Computed values

| crystal | system | theory | remark | result |
|---|---|---|---|---|
| amorphous gallium-zinc oxide (5:1 Ga:Zn) | O atom (bonded to 2 Ga and 2 Zn; 2.59 Å from the defect) at an O vacancy holding two H (charge +2; as one H on metal and a hydroxyl; the missing O was bonded to 2 Ga and 1 Zn; nearest metals Ga at 1.8 Å, Ga at 2.1 Å, Zn at 2.5 Å, Ga at 2.9 Å and Ga at 3.1 Å) | r²SCAN | such values missed their lab check; a learned potential made the glass | oxygen-17 quadrupolar coupling C_Q 3.45 MHz; η (EFG) 0.70 |
| a-In–Ga–Zn–O with cation ratio In:Ga:Zn = 4:1:1 | O atom (bonded to 2 In and 1 Ga; 3.82 Å from the defect) at an O vacancy (charge +2; the missing O was bonded to 2 In and 1 Ga; nearest metals In at 2.0 Å, Ga at 2.1 Å, In at 2.7 Å, Zn at 3.1 Å and Ga at 3.1 Å) | HSE06 on r2SCAN geometries | such values missed their lab check; a learned potential made the glass | oxygen-17 quadrupolar coupling C_Q 4.73 MHz |
| amorphous gallium-zinc oxide (1:1 Ga:Zn) | O atom (bonded to 2 Ga and 1 Zn; 2.90 Å from the defect) at an O vacancy (charge +2; the missing O was bonded to 2 Ga and 1 Zn; nearest metals Zn at 2.5 Å, Ga at 2.9 Å, Ga at 2.9 Å, Zn at 2.9 Å and Ga at 3.1 Å) | LAK on r2SCAN geometries | such values missed their lab check; a learned potential made the glass; includes a lasting rearrangement of the glass | oxygen-17 quadrupolar coupling C_Q 4.32 MHz |
| amorphous indium-zinc oxide (1:2 In:Zn) | O atom (bonded to 2 In and 2 Zn; 3.10 Å from the defect) at an O vacancy (charge 0; the missing O was bonded to 2 In and 2 Zn; nearest metals In at 1.7 Å, Zn at 2.1 Å, Zn at 2.4 Å, In at 2.6 Å and Zn at 3.2 Å) | LAK on r2SCAN geometries | such values missed their lab check; a learned potential made the glass; it may ionize in a larger cell | oxygen-17 quadrupolar coupling C_Q 1.77 MHz |
| Ga2O3 in the amorphous phase | O atom (bonded to 3 Ga; 2.79 Å from the defect) at interstitial H (charge -1; as a hydroxyl; nearest metals Ga at 2.4 Å, Ga at 2.6 Å, Ga at 2.8 Å, Ga at 2.8 Å and Ga at 2.9 Å) | HSE06 on r2SCAN geometries | such values missed their lab check; a learned potential made the glass; metals trap two of the electrons | oxygen-17 quadrupolar coupling C_Q 6.42 MHz |
| amorphous indium-zinc oxide (1:1 In:Zn) | O atom (bonded to 4 In at 2.11 to 2.27 Å) (the lower in coupling of 2 such), melt-quench model no. 6, without defects | HSE06 on r2SCAN geometries | such values missed their lab check; a learned potential made the glass | oxygen-17 quadrupolar coupling C_Q -2.25 MHz |
| a-In–Ga–Zn–O with cation ratio In:Ga:Zn = 3:2:1 | O atom (bonded to 2 In and 1 Ga; 2.68 Å from the defect) at interstitial H (charge -1; as H on metal; nearest metals Zn at 1.8 Å, In at 1.9 Å, Ga at 2.6 Å, Ga at 3.0 Å and In at 3.0 Å) | r²SCAN | such values missed their lab check; a learned potential made the glass; usually not the lowest form at this charge | oxygen-17 quadrupolar coupling C_Q 4.77 MHz; η (EFG) 0.35 |
| amorphous indium-gallium oxide (2:1 In:Ga) | O atom (bonded to 2 In and 1 Ga; 3.45 Å from the defect) at an O vacancy (charge +2; the missing O was bonded to 3 In; nearest metals In at 1.8 Å, In at 2.1 Å, In at 2.5 Å, In at 3.3 Å and Ga at 3.3 Å) | HSE06 on r2SCAN geometries | such values missed their lab check; a learned potential made the glass; includes a lasting rearrangement of the glass | oxygen-17 quadrupolar coupling C_Q 5.11 MHz |
| a-In–Ga–Zn–O with cation ratio In:Ga:Zn = 2:3:1 | O atom (bonded to 2 In and 1 Ga; 3.44 Å from the defect) at an O vacancy (charge 0; the missing O was bonded to 2 In and 2 Ga; nearest metals Ga at 1.6 Å, In at 2.0 Å, In at 2.2 Å, Ga at 2.2 Å and Zn at 3.5 Å) | LAK on r2SCAN geometries | such values missed their lab check; a learned potential made the glass | oxygen-17 quadrupolar coupling C_Q 5.79 MHz |
| amorphous indium-zinc oxide (5:1 In:Zn) | O atom (bonded to 4 In at 2.08 to 2.30 Å), melt-quench model no. 4, without defects | HSE06 on r2SCAN geometries | such values missed their lab check; a learned potential made the glass | oxygen-17 quadrupolar coupling C_Q -2.73 MHz |
| amorphous indium-gallium oxide (1:5 In:Ga) | O atom (bonded to 1 In and 2 Ga; 3.92 Å from the defect) at an O vacancy (charge 0; the missing O was bonded to 3 Ga; nearest metals Ga at 1.9 Å, Ga at 2.2 Å, Ga at 2.4 Å, Ga at 2.6 Å and Ga at 3.9 Å) | r²SCAN | such values missed their lab check; a learned potential made the glass | oxygen-17 quadrupolar coupling C_Q 6.14 MHz; η (EFG) 0.49 |
| a-In–Ga–Zn–O with cation ratio In:Ga:Zn = 3:1:1 | O atom (bonded to 4 In; 2.62 Å from the defect) at an O vacancy holding one H (charge +1; as H on metal; the missing O was bonded to 2 In and 2 Zn; nearest metals Zn at 1.5 Å, In at 2.2 Å, In at 2.3 Å, Zn at 2.3 Å and Zn at 3.4 Å) | HSE06 on r2SCAN geometries | such values missed their lab check; a learned potential made the glass; the sign means little, as η is near 1 | oxygen-17 quadrupolar coupling C_Q 1.73 MHz |
| amorphous In-Ga oxide (In:Ga = 1:2) | O atom (bonded to 3 Ga; 2.58 Å from the defect) at an O vacancy holding two H (charge 0; as two H on metals; the missing O was bonded to 2 Ga; nearest metals Ga at 1.7 Å, Ga at 1.9 Å, Ga at 2.6 Å, In at 3.4 Å and In at 3.5 Å) | LAK on r2SCAN geometries | such values missed their lab check; a learned potential made the glass; includes a lasting rearrangement of the glass | oxygen-17 quadrupolar coupling C_Q 4.39 MHz |
| amorphous indium-gallium oxide (3:1 In:Ga) | O atom (bonded to 3 In and 1 Ga at 1.87 to 2.36 Å), melt-quench model no. 8, without defects | r²SCAN | such values missed their lab check; a learned potential made the glass; the sign means little, as η is near 1 | oxygen-17 quadrupolar coupling C_Q 1.91 MHz; η (EFG) 0.91 |
| amorphous In-Zn oxide (In:Zn = 2:1) | O atom (bonded to 3 In and 1 Zn; 2.73 Å from the defect) at an O vacancy with one H 3.8 Å away (charge -1; as H on metal; the missing O was bonded to 3 In and 1 Zn; the metals nearest to the vacant site are Zn at 1.8 Å, In at 1.8 Å, In at 2.2 Å, Zn at 2.9 Å and In at 3.2 Å) | r²SCAN | such values missed their lab check; a learned potential made the glass; it may ionize in a larger cell; metals trap two of the electrons, and in HSE06 such forms are almost never as stable as charge +1 | oxygen-17 quadrupolar coupling C_Q -2.24 MHz; η (EFG) 0.32 |
| amorphous gallium-zinc oxide (2:1 Ga:Zn) | O atom (bonded to 2 Ga and 1 Zn; 3.01 Å from the defect) at interstitial H (charge -1; as H on metal; nearest metals Ga at 1.6 Å, Ga at 2.5 Å, Zn at 2.6 Å, Ga at 2.9 Å and Ga at 3.1 Å) | LAK on r2SCAN geometries | such values missed their lab check; a learned potential made the glass; usually not the lowest form at this charge | oxygen-17 quadrupolar coupling C_Q 4.89 MHz |
| a-In–Ga–Zn–O with cation ratio In:Ga:Zn = 2:1:3 | O atom (bonded to 1 In and 3 Zn; 2.84 Å from the defect) at an O vacancy holding one H (charge -1; as H on metal; the missing O was bonded to 2 In and 2 Zn; nearest metals Zn at 1.5 Å, In at 1.7 Å, Zn at 2.1 Å, In at 2.5 Å and In at 3.5 Å) | LAK on r2SCAN geometries | such values missed their lab check; a learned potential made the glass; it may ionize in a larger cell; metals trap two of the electrons, and in HSE06 such forms are almost never as stable as charge +1 | oxygen-17 quadrupolar coupling C_Q 2.02 MHz |
| amorphous In-Ga-Zn oxide (In:Ga:Zn = 2:1:2) | O atom (bonded to 2 In and 1 Ga; 3.48 Å from the defect) at an O vacancy (charge 0; the missing O was bonded to 2 In and 1 Zn; nearest metals In at 1.9 Å, Zn at 2.3 Å, Zn at 2.6 Å, In at 2.7 Å and Zn at 3.2 Å) | LAK on r2SCAN geometries | such values missed their lab check; a learned potential made the glass; it may ionize in a larger cell | oxygen-17 quadrupolar coupling C_Q 4.64 MHz |
| amorphous gallium-zinc oxide (1:2 Ga:Zn) | O atom (bonded to 1 Ga and 3 Zn; 3.16 Å from the defect) at an O vacancy with one H 2.6 Å away (charge -1; as H on metal; the missing O was bonded to 4 Zn; the metals nearest to the vacant site are Zn at 1.5 Å, Zn at 1.6 Å, Zn at 1.8 Å, Zn at 2.1 Å and Zn at 3.5 Å) | LAK on r2SCAN geometries | such values missed their lab check; a learned potential made the glass; metals trap two of the electrons, and in HSE06 such forms are almost never as stable as charge +1 | oxygen-17 quadrupolar coupling C_Q -2.07 MHz |
| a-In–Ga–Zn–O with cation ratio In:Ga:Zn = 1:3:6 | O atom (bonded to 3 Ga and 1 Zn; 2.70 Å from the defect) at interstitial H (charge +1; as a hydroxyl; nearest metals Ga at 2.4 Å, Zn at 2.6 Å, Zn at 2.6 Å, Ga at 2.8 Å and Zn at 3.1 Å) | LAK on r2SCAN geometries | such values missed their lab check; a learned potential made the glass | oxygen-17 quadrupolar coupling C_Q 2.88 MHz |
| amorphous In-Zn oxide (In:Zn = 1:5) | O atom (bonded to 4 Zn; 3.52 Å from the defect) at an O vacancy with one H 2.7 Å away (charge -1; as H on metal; the missing O was bonded to 4 Zn; the metals nearest to the vacant site are Zn at 1.6 Å, Zn at 1.7 Å, Zn at 1.7 Å, Zn at 2.8 Å and Zn at 3.1 Å) | LAK on r2SCAN geometries | such values missed their lab check; a learned potential made the glass; metals trap two of the electrons, and in HSE06 such forms are almost never as stable as charge +1 | oxygen-17 quadrupolar coupling C_Q 1.37 MHz |
| a-In–Ga–Zn–O with cation ratio In:Ga:Zn = 10:1:1 | O atom (bonded to 3 In at 2.07 to 2.12 Å) (the higher in coupling of 2 such), melt-quench model no. 6, without defects | r²SCAN | such values missed their lab check; a learned potential made the glass | oxygen-17 quadrupolar coupling C_Q 2.45 MHz; η (EFG) 0.41 |
| a-In–Ga–Zn–O with cation ratio In:Ga:Zn = 1:4:1 | O atom (bonded to 1 In, 2 Ga and 1 Zn; 3.85 Å from the defect) at an O vacancy holding one H (charge +1; as H on metal; the missing O was bonded to 1 In, 1 Ga and 1 Zn; nearest metals Ga at 2.1 Å, Zn at 2.1 Å, In at 2.7 Å, Ga at 2.7 Å and Zn at 3.1 Å) | HSE06 on r2SCAN geometries | such values missed their lab check; a learned potential made the glass | oxygen-17 quadrupolar coupling C_Q 2.75 MHz |
| InGaZnO4 in the amorphous phase | O atom (bonded to 1 In and 2 Ga; 3.47 Å from the defect) at an O vacancy holding one H (charge -1; as H on metal; the missing O was bonded to 1 In, 2 Ga and 1 Zn; nearest metals Ga at 1.5 Å, Zn at 1.7 Å, In at 2.4 Å, Ga at 2.5 Å and Ga at 2.9 Å) | HSE06 on r2SCAN geometries | such values missed their lab check; a learned potential made the glass; it may ionize in a larger cell; metals trap two of the electrons, and in HSE06 such forms are almost never as stable as charge +1 | oxygen-17 quadrupolar coupling C_Q 4.57 MHz |